Calculated properties

crystal  space group  functional  remark  formation energy [eV per atom]
Ti$_{3}$Ru  P4/mmm, tetragonal  DFT-PBEsol  -  -0.36
TaCo$_{4}$Ti$_{5}$  P4/mmm, tetragonal  DFT-PBEsol  -  -0.33
PdHBr6  C2/m  HSE06+D3(BJ)  doubtful: it includes the strain energy of another functional's geometry  -0.26
Hf$_{2}$Zr$_{2}$CN$_{3}$  P3m1, trigonal  DFT (r2SCAN)  -  -1.70